Computed values

At the r2SCAN level, βII-lithium zinc silicate shows a modulus of elasticity in shear of 52.6 GPa, an elastic modulus (E) of 135 GPa, a Poisson's ratio of 0.28, a theoretical density of 3.54 g/cm3, a modulus of hydrostatic compression of 101 GPa and an A$_{U}$ of 0.22. At the r2SCAN level, Ta2MoCo (space group P4/mmm) shows a modulus of elasticity in shear of 80.3 GPa, an elastic modulus (E) of 215 GPa, a Poisson's ratio of 0.34, a theoretical density of 13.7 g/cm3, a modulus of hydrostatic compression of 222 GPa and an A$_{U}$ of 0.44. According to r2SCAN, C3 Eu2 O9 (space group C2) has a modulus of elasticity in shear of 25.8 GPa, an elastic modulus (E) of 66.9 GPa, a Poisson's ratio of 0.29, a theoretical density of 4.02 g/cm3, a modulus of hydrostatic compression of 53.6 GPa and an A$_{U}$ of 1.8. At the r2SCAN level, MgRh3B (space group Pm-3m) shows a modulus of elasticity in shear of 106 GPa, an elastic modulus (E) of 268 GPa, a Poisson's ratio of 0.27, a theoretical density of 8.46 g/cm3, a modulus of hydrostatic compression of 195 GPa and an A$_{U}$ of 0.69.